Calculated properties

Task: estimate the r²SCAN+U result for cobalt(II) oxide (space group C2/m, No. 12).
Answer: μ_0M_s 0.00 T and energetic preference for ferromagnetism over the lowest-lying alternative ordering -57 meV per magnetic atom

Q: What does DFT-r2SCAN give for Eu2Ta5O9 (space group P4/mmm, No. 123)?
A: The formation energy is -2.78 eV per atom.

Q: What does DFT-r2SCAN give for VCo4Be5 (space group P4/mmm)?
A: The D_calc is 6.15 g cm⁻³, the E_coh is 4.42 eV per atom and the density of states at the Fermi level is 0.68 per eV per atom.

Q: What does DFT-r2SCAN give for TiNb2Bi (space group Ama2, No. 40)?
A: The net magnetic moment μ is 0.00 μB per atom.

Task: estimate the DFT-r2SCAN result for MgCr2HfN4 (space group P2/m, No. 10).
Answer: mean atomic volume 9.8 Å³ per atom

Task: estimate the r²SCAN+U result for La2NiScO6 (space group C2/m).
Answer: net magnetic moment μ 0.00 μB per atom

Q: What does DFT-r2SCAN give for Mn2CrSbO6 (space group R3, No. 146)?
A: The formation energy is -1.97 eV per atom.

Task: estimate the r²SCAN+U+rVV10 result for FeTiI4 (space group P-3m1, No. 164).
Answer: mean atomic volume 33.3 Å³ per atom

Task: estimate the DFT-r2SCAN result for titanium orthosilicate (space group P3_121, No. 152).
Answer: formation energy -3.09 eV per atom

Q: What does DFT-r2SCAN give for MgBeSiO4 (space group I-4, No. 82)?
A: The mean atomic volume is 10.2 Å³ per atom.

Q: What does GLLB-SC give for Cs4Ge3Br12 (space group R-3m, No. 166)?
A: The calculated difference between the direct and fundamental band gaps (GLLB-SC) is 0.07 eV.

Q: What does DFT-r2SCAN give for GdScTiB6 (space group P6mm)?
A: The largest atomic magnetic moment is 7.10 μ_B, the μ_0M_s is 0.94 T, the magnitude of the spin polarisation P at the Fermi energy is 22 % and the energetic preference for ferromagnetism over the lowest-lying alternative ordering is 0.0 meV per magnetic atom.